DFT (PBEsol) gives Y3Fe2In (space group P4/mmm, tetragonal) an average volume per atom of 21.1 Å³/atom.
DFT (r2SCAN) gives Fr2PdH6 (space group Fm-3m, cubic) (under 2 GPa pressure) a calculated band-gap energy of 3.60 eV.